* triclinic CuFeBr₂I₂ (No. 1), +1% (010) biaxial strain: r2SCAN+rVV10 (remark: doubtful: it relaxed to a cell whose proportions differ from the given one's by over 8%) effective mass of electrons 4.83 m0
* rhombohedral ordered Hg₀.₅Zn₀.₅S (No. 160): PBEsol+D3(BJ) effective mass of electrons 0.07 m0
* rhombohedral SrAsH (No. 160), -0.75% (0001) biaxial strain: r2SCAN-L effective mass of electrons 0.39 m0
* C6H8N2O2Se (P21/c): rVV10 effective mass of electrons 1.27 m0
* rhombohedral Sc₂Te₃ (scandium telluride) (No. 167): LDA (remark: doubtful) effective mass of electrons 0.71 m0
* monoclinic Ga₂Te₂ClBr (No. 8): vdW-DF-cx effective mass of electrons 0.41 m0
* trigonal SnPt₂S₃Se₃ (No. 156): r2SCAN+D3(BJ) effective mass of electrons 0.50 m0
* monoclinic Pb₂Hf₂ZrO₈ (lead hafnium zirconium oxide) (No. 12), at 20 GPa: rSCAN (remark: doubtful) effective mass of electrons 1.16 m0
* monoclinic KAgO₂ (potassium silver oxide) (No. 12): vdW-DF2 effective mass of electrons 0.88 m0
* tetragonal InBiTa₂O₈ (indium bismuth tantalum oxide) (No. 82): r2SCAN effective mass of electrons 1.00 m0
* trigonal In₂AlPAs₂ (No. 156): r2SCAN effective mass of electrons 0.07 m0
* orthorhombic PbAu₂GeO₄ (No. 23): r2SCAN effective mass of electrons 1.33 m0
* rhombohedral NaIn₄I₅ (sodium indium iodide) (No. 166): PBEsol effective mass of electrons 0.38 m0
* tetragonal Zn₂TiO₄ (zinc titanium oxide) (No. 95): PBEsol effective mass of electrons 1.51 m0
* Zn3SiSe2F6 (P-3m1): r2SCAN+D3(BJ) effective mass of electrons 0.38 m0
* trigonal ordered Cs₀.₅K₂.₅Sb (No. 156): HSE06 effective mass of electrons 0.16 m0